Relaxed structures from a DFT study of these cases:
- the sublimation Ag3(C5ClF6N2)3(s) → Ag3(C5ClF6N2)3(g) (C5ClF6N2 has SMILES FC(F)(F)c1n[n-]c(C(F)(F)F)c1Cl); molecular crystal, an ordered model of a disordered crystal
- the sublimation 1/3 Ag3(C5ClF6N2)3(s) → AgC5ClF6N2(g) (C5ClF6N2 has SMILES FC(F)(F)c1n[n-]c(C(F)(F)F)c1Cl); molecular crystal, an ordered model of a disordered crystal
- solid Ag3(C5ClF6N2)3 (C5ClF6N2 has SMILES FC(F)(F)c1n[n-]c(C(F)(F)F)c1Cl); molecular crystal, an ordered model of a disordered crystal
- gaseous Ag3(C5ClF6N2)3 (C5ClF6N2 has SMILES FC(F)(F)c1n[n-]c(C(F)(F)F)c1Cl); an ordered model of a disordered crystal
- gaseous AgC5ClF6N2, the monomer of Ag3(C5ClF6N2)3 (C5ClF6N2 has SMILES FC(F)(F)c1n[n-]c(C(F)(F)F)c1Cl); an ordered model of a disordered crystal

They can include metastable forms, forms that only their symmetry keeps from distorting, and reference structures, such as a clean host or a free molecule. Many lattices were held, and may come from another functional.

The crystal (Ag3(C5ClF6N2)3), relaxed in rev-vdW-DF2 with the lattice free:
{"group": "Pbca", "cell": {"a": 13.843, "b": 23.892, "c": 15.33}, "sites": [["Ag", "8c", 0.0305, 0.1324, 0.3822], ["Ag", "8c", 0.1853, 0.7049, 0.1269], ["Ag", "8c", 0.1865, 0.5627, 0.136], ["C", "8c", 0.0288, 0.1343, 0.1498], ["C", "8c", 0.0356, 0.6969, 0.6141], ["C", "8c", 0.0416, 0.0378, 0.6192], ["C", "8c", 0.0568, 0.5473, 0.895], ["C", "8c", 0.0613, 0.2403, 0.1291], ["C", "8c", 0.0639, 0.1884, 0.8956], ["C", "8c", 0.0686, 0.027, 0.1485], ["C", "8c", 0.0899, 0.1804, 0.138], ["C", "8c", 0.0908, 0.0881, 0.1488], ["C", "8c", 0.0984, 0.006, 0.3929], ["C", "8c", 0.1028, 0.2424, 0.8949], ["C", "8c", 0.1115, 0.6528, 0.6221], ["C", "8c", 0.1188, 0.0809, 0.6293], ["C", "8c", 0.2031, 0.0204, 0.3975], ["C", "8c", 0.206, 0.2404, 0.3928], ["Cl", "8c", 0.0931, 0.6359, 0.3357], ["Cl", "8c", 0.1129, 0.6099, 0.9121], ["Cl", "8c", 0.1218, 0.1258, 0.905], ["F", "8c", 0.0173, 0.7461, 0.4242], ["F", "8c", 0.0226, 0.5161, 0.3234], ["F", "8c", 0.0362, 0.2359, 0.7068], ["F", "8c", 0.0775, 0.0046, 0.067], ["F", "8c", 0.0907, 0.6168, 0.6886], ["F", "8c", 0.0929, 0.1205, 0.6887], ["F", "8c", 0.1194, 0.6215, 0.548], ["F", "8c", 0.131, 0.5017, 0.7013], ["F", "8c", 0.134, 0.2284, 0.5945], ["F", "8c", 0.1361, 0.1086, 0.5524], ["F", "8c", 0.2002, 0.6751, 0.6389], ["F", "8c", 0.204, 0.0584, 0.656], ["F", "8c", 0.2192, 0.0746, 0.3735], ["F", "8c", 0.22, 0.188, 0.4255], ["F", "8c", 0.2362, 0.7239, 0.9386], ["F", "8c", 0.2403, 0.0137, 0.4797], ["F", "8c", 0.2415, 0.2399, 0.3087], ["F", "8c", 0.2428, 0.0128, 0.8441], ["N", "8c", 0.0283, 0.0447, 0.3801], ["N", "8c", 0.0305, 0.2197, 0.3859], ["N", "8c", 0.0541, 0.7477, 0.1194], ["N", "8c", 0.0575, 0.5178, 0.1271], ["N", "8c", 0.1825, 0.1626, 0.1325], ["N", "8c", 0.183, 0.1062, 0.1391]]}

A free molecule (3 Ag, 15 C, 3 Cl, 18 F and 6 N atoms), relaxed in rev-vdW-DF2:
45
pbc="F F F"
F -3.502 4.995 -0.394
F -4.734 3.369 -1.2
F -3.583 3.061 0.647
F -3.441 1.716 3.443
F -4.713 0.086 4.192
F -4.457 0.383 2.028
F 0.943 3.934 -4.062
F 0.728 1.766 -4.346
F -0.694 3.15 -5.293
F 0.14 -2.816 5.499
F 1.014 -3.17 3.516
F -0.785 -4.267 4.139
F 3.373 1.071 -3.112
F 5.283 -0.008 -3.233
F 3.546 -0.722 -4.368
F 2.45 -3.978 1.228
F 4.596 -3.511 1.323
F 3.837 -4.869 -0.224
Cl -2.643 4.91 -3.548
Cl -2.997 -2.003 5.578
Cl 5.601 -2.896 -2.047
Ag -1.646 0.881 0.633
Ag 0.892 0.6 -1.632
Ag 0.789 -1.566 1.084
C -1.96 3.646 -2.639
C -2.229 -1.482 4.153
C 4.165 -2.161 -1.509
C -2.383 3.173 -1.392
C -2.629 -0.499 3.241
C -0.854 2.851 -2.958
C -1.025 -1.97 3.628
C 3.535 -1.02 -2.016
C 3.344 -2.573 -0.453
N -1.575 2.163 -0.998
N -1.715 -0.417 2.245
N -0.634 1.969 -1.955
N -0.735 -1.32 2.479
N 2.408 -0.779 -1.306
N 2.294 -1.727 -0.344
C -3.547 3.647 -0.585
C -3.812 0.413 3.237
C 0.026 2.925 -4.162
C -0.165 -3.052 4.193
C 3.936 -0.173 -3.178
C 3.555 -3.73 0.465

A free molecule (3 Ag, 15 C, 3 Cl, 18 F and 6 N atoms), relaxed in rev-vdW-DF2:
45
pbc="F F F"
F -5.655 -2.346 0.192
F -4.248 -4.027 0.143
F -3.858 -2.309 1.455
F -1.298 -2.761 5.171
F -0.152 -4.384 4.245
F -1.647 -3.287 3.067
F -1.452 -0.376 -4.516
F -2.994 -1.833 -5.087
F -3.567 0.222 -4.575
F 3.432 0.673 4.703
F 3.936 0.414 2.58
F 4.467 -1.143 4.039
F 0.134 4.309 -4.146
F 1.792 3.132 -4.967
F -0.051 2.126 -4.318
F 4.726 3.526 0.034
F 3.157 3.124 1.518
F 3.267 5.086 0.533
Cl -5.291 -2.584 -2.992
Cl 2.143 -2.566 5.717
Cl 3.082 5.194 -2.685
Ag -1.121 -1.342 0.959
Ag -0.419 0.516 -1.894
Ag 1.57 0.764 0.89
C -3.919 -1.929 -2.23
C 1.575 -1.892 4.263
C 2.328 3.819 -2.028
C -3.581 -1.993 -0.874
C 0.374 -2.175 3.604
C -2.875 -1.204 -2.815
C 2.191 -0.922 3.466
C 1.389 2.986 -2.644
C 2.509 3.263 -0.758
N -2.41 -1.347 -0.672
N 0.281 -1.41 2.493
N -1.979 -0.858 -1.862
N 1.395 -0.641 2.409
N 1.041 1.994 -1.793
N 1.73 2.163 -0.636
C -4.333 -2.667 0.226
C -0.679 -3.149 4.019
C -2.722 -0.801 -4.245
C 3.503 -0.246 3.696
C 0.816 3.134 -4.015
C 3.412 3.747 0.33

A free molecule (1 Ag, 5 C, 1 Cl, 6 F and 2 N atoms), relaxed in rev-vdW-DF2:
15
pbc="F F F"
F 1.294 2.804 -1.279
F 0.179 1.955 -2.974
F 2.108 1.088 -2.376
F -0.703 -0.569 3.057
F 0.692 -2.065 2.277
F -1.471 -2.294 1.934
Cl 2.118 0.649 1.118
Ag -3.071 -1.701 -0.33
N -0.95 0.166 -1.282
C 0.683 0.246 0.288
C 0.242 0.706 -0.966
C -0.33 -0.615 0.71
N -1.29 -0.63 -0.259
C 0.941 1.634 -1.9
C -0.441 -1.372 1.981

A free molecule (1 Ag, 5 C, 1 Cl, 6 F and 2 N atoms), relaxed in rev-vdW-DF2:
15
pbc="F F F"
F 3.143 0.922 0.7
F 1.877 1.301 2.45
F 2.022 2.807 0.854
F -2.125 -2.324 0.338
F -0.861 -2.702 -1.409
F -2.606 -1.374 -1.587
Cl 1.153 -1.815 1.228
Ag -2.471 1.407 -2.093
N -0.045 1.563 -0.371
C 0.412 -0.514 0.41
C 0.794 0.839 0.393
C -0.721 -0.559 -0.401
N -0.96 0.708 -0.848
C 1.949 1.474 1.09
C -1.561 -1.731 -0.755
